Q: What does r²SCAN+U give for NbW3(PO4)6 (P1, triclinic)?
A: The electron band mass is 3.60 mₑ.

Q: What does r²SCAN+rVV10 give for Pd3VTe4 (P-43m, cubic)?
A: The formation energy is -0.31 eV/atom.

Task: estimate the DFT (r2SCAN) result for KIn4 (I4/mmm).
Answer: ⟨q_Bader⟩(K) 0.76 e and ⟨q_Bader⟩(In) -0.19 e

Task: estimate the DFT (r2SCAN) result for La2Au4GaSi3 (P-4m2).
Answer: real part of the dielectric function at 633 nm 4.2 and Im(ε) at 633 nm 18